First-principles data

Q: What does optB88-vdW//rev-vdW-DF2 give for the SiH(a) → H(a) + Si(a) dissociation step on the Ru(10-15) facet (remark: not checked against measurements)?
A: The reaction energy for separately adsorbed reactants and products is -0.43 eV.

Q: What does optB88-vdW//rev-vdW-DF2 give for the reaction Al(CH3CH(CH2)CH3)3I* → Al(CH3CH(CH2)CH3)3* + I* on Al-terminated Al3Ta(110) (remark: this method puts whole depositions too far uphill)?
A: The reaction energy for separately adsorbed reactants and products is 0.05 eV.